Q: What does HSE03 give for CuBiF4 [R-3m] (at 7.5 GPa)?
A: The calculated minimum direct band gap is 2.421 eV.

Task: estimate the PBE0 result for B3 MgO.
Answer: calculated minimum direct band gap 5.771 eV
In experiments on MgO (Fm-3m), the band gap is 7.7 eV (approximate).

Task: estimate the GW (G₀W₀@PBE) result for BaSrHfPbO6 [F-43m].
Answer: calculated minimum direct band gap 3.512 eV

Task: estimate the HSE06@PBE result for TlF [Fm-3m].
Answer: calculated minimum direct band gap 3.281 eV

Task: estimate the RPBE result for InAl3As4 [P-43m] (+0.75% uniaxial strain along [001]).
Answer: calculated minimum direct band gap 1.175 eV

Task: estimate the optB88-vdW result for a free-standing 2D crystal of ZrSSe.
Answer: calculated minimum direct band gap 1.267 eV

Task: estimate the optB88-vdW result for Na3LiNb4O12 [C2] (+1.5% biaxial strain in the (001) plane).
Answer: calculated minimum direct band gap 3.766 eV

Q: What does r2SCAN0 give for GeSi7 [P-43m]?
A: The calculated minimum direct band gap is 1.732 eV.

Task: estimate the HSEsol result for Hf2ZrGeO8 [Cmmm].
Answer: calculated minimum direct band gap 4.053 eV

Task: estimate the GW (G₀W₀@PBE) result for HfPtSi [F-43m].
Answer: calculated minimum direct band gap 2.711 eV

Q: What does PBE+SOC give for a free-standing 2D crystal of HfSe2?
A: The calculated minimum direct band gap is 1.168 eV.

Task: estimate the GLLB-SC result for BaCaHfTiO6 [I-4] (at 10 GPa).
Answer: calculated minimum direct band gap 5.447 eV